First-principles data

Formula & Symmetry & Functional & Result \\
\hline
LiCa$_2$InCl$_6$ & R3, #146 & r2SCAN+rVV10 & m$_e$* in the ab plane 1.4 m_0; m$_e$* along c 0.82 m_0 \\
Gd2NF3 & C2/m & HSE06 & computed E$_g$^dir 4.54 eV \\
FePd$_2$Au$_2$ & I4/mmm, #139 & r2SCAN & elastic shear modulus 40.2 GPa; elastic modulus (E) 112 GPa; Poisson's ratio σ 0.39; calculated density 14.1 g/cm³; modulus of hydrostatic compression 165 GPa; universal anisotropy factor A$_U$ 1.2 \\
Y$_5$In$_2$Ge$_2$ & Cmce, #64 & r2SCAN & N_4d(E$_F$) of Y in states/(eV·Y atom) 0.75; N_5s(E$_F$) of In in states/(eV·In atom) 0.040; N_5p(E$_F$) of In in states/(eV·In atom) 0.78; N_4s(E$_F$) of Ge in states/(eV·Ge atom) 0.013; N_4p(E$_F$) of Ge in states/(eV·Ge atom) 0.14 \\